Simulation summary

| crystal | system | theory | remark | result |
|---|---|---|---|---|
| reaction N2H4* → 2 NH2* on Ir(111) precovered with 1.9 (MeCp) per nm² | periodic surface cell of 1.61 square nanometres | optB88-vdW//rev-vdW-DF2 | the same calculation in rev-vdW-DF2 missed its lab check on clean surfaces' barriers; the clean surface's cell may differ in width | energy of the transition state less that on the clean surface, both relative to the gas 0.52 eV |
| gas-phase dissociative ionization e⁻ + Al(vinyl)Cl2 → AlCl2⁺ + C2H3 + 2 e⁻ | - | ωB97M-V//ωB97X-D3(BJ) | not checked against measurements | thermochemical threshold energy at 0 K 11.74 eV |